Calculations on BaPbHfZrO6 in Pmmm, no. 47 (+2% [010] uniaxial strain, lateral dimensions fixed) with rSCAN (remark: doubtful) yield a hole mass (harmonic mean over directions) of 1.546 m_e.
With LDA, we obtain for InAlMgO4 in R3m, no. 160 ([11-20]–[0001] shear strain: +4.5%) (remark: doubtful) a hole mass (harmonic mean over directions) of 2.117 m_e.
With WC, we obtain for In2GaAlO6 in P-6m2, no. 187 a hole mass (harmonic mean over directions) of 1.770 m_e.
With r²SCAN, we obtain for Mg4GeSiO8 in F-43m, no. 216 a hole mass (harmonic mean over directions) of 2.157 m_e, a shear modulus (Hill average) of 117.5 GPa, a Young's modulus (Hill average) of 290.4 GPa, an elastic constant C11 of 317.2 GPa and an elastic constant C12 of 116.5 GPa.
Calculations on AlB2N2P in P3m1, no. 156 with PBE yield a hole mass (harmonic mean over directions) of 0.376 m_e.
Calculations on an isolated sheet of BiSbSe3 with PBEsol (remark: doubtful) yield a hole mass (harmonic mean over directions) of 0.575 m_e.
With PBE+SOC, we obtain for B1 barium oxide a hole mass (harmonic mean over directions) of 1.019 m_e.
With PBEsol, we obtain for Mg3Al2O6 in R3m, no. 160 (+1.6% biaxial (0001) strain at constant perpendicular cell length) (remark: doubtful) a hole mass (harmonic mean over directions) of 2.432 m_e.
With PBE, we obtain for Ba2ZrTiO6 in P4mm, no. 99 ((001) plane strained biaxially by -2%) (remark: doubtful) a hole mass (harmonic mean over directions) of 1.289 m_e.
With r²SCAN+rVV10, we obtain for Pb4SSeTe2 in Pm, no. 6 a hole mass (harmonic mean over directions) of 0.179 m_e.
With rev-vdW-DF2, we obtain for ScGe2SbTe5 in P3m1 (-2.4% biaxial strain in the (0001) plane) (remark: doubtful: the gap is so narrow that the bands may be inverted) a hole mass (harmonic mean over directions) of 0.126 m_e.
With LAK, we obtain for LuYAl2O6 in R32, no. 155 a hole mass (harmonic mean over directions) of 0.953 m_e.
Calculations on CdZn3O4 in Pm, no. 6 (+3% biaxial (001) strain at constant perpendicular cell length) with r²SCAN yield a hole mass (harmonic mean over directions) of 0.393 m_e.
With revPBE, we obtain for HgZnSSe in R3m, no. 160 (remark: doubtful: the gap is so narrow that the bands may be inverted) a hole mass (harmonic mean over directions) of 0.087 m_e.
With r²SCAN+rVV10, we obtain for BaSrZn2O2S2 in Amm2, no. 38 a hole mass (harmonic mean over directions) of 0.699 m_e.
Calculations on Ga2AlN3 in P-3m1, no. 164 (8 GPa) with r²SCAN+rVV10 (remark: doubtful) yield a hole mass (harmonic mean over directions) of 0.725 m_e.
With LDA, we obtain for CdZnS2 in P3m1, no. 156 (+1% biaxial (0001) strain at constant perpendicular cell length) a hole mass (harmonic mean over directions) of 0.383 m_e, an energy relative to the unstrained cell of 1.824 meV/atom and a mean in-plane stress, positive in tension of 1.575 GPa.
Calculations on an isolated sheet of chromium(III) chloride with r²SCAN yield a hole mass (harmonic mean over directions) of 3.238 m_e and a largest spin moment on one atom of 2.920 μB.
Calculations on matlockite-type BaFCl in P4/nmm, no. 129 with PBEsol yield a hole mass (harmonic mean over directions) of 1.408 m_e.
Calculations on Sn2SiGe7C10 in C2, no. 5 with GFN1-xTB (tight binding) yield a hole mass (harmonic mean over directions) of 0.577 m_e.
Calculations on Mg2GeO2S2 in Cm, no. 8 with PBEsol yield a hole mass (harmonic mean over directions) of 0.583 m_e.
With AM05, we obtain for Mg5ZnO6 in C2/m, no. 12 ((001) plane strained biaxially by +2%) (remark: doubtful) a hole mass (harmonic mean over directions) of 2.157 m_e.
With r²SCAN+D3(BJ), we obtain for GeSi4C5 in I-4m2, no. 119 ([110] axis strained uniaxially by -2.4%) a hole mass (harmonic mean over directions) of 0.454 m_e, an energy relative to the unstrained cell of 6.302 meV/atom and a uniaxial stress, positive in tension of -7.812 GPa.
Calculations on WMoS2Se2 in P-6m2, no. 187 ([1-100] axis strained uniaxially by -0.75%) with r²SCAN+D3(BJ)-ATM yield a hole mass (harmonic mean over directions) of 0.798 m_e, an energy relative to the unstrained cell of 0.705 meV/atom and a uniaxial stress, positive in tension of -1.561 GPa.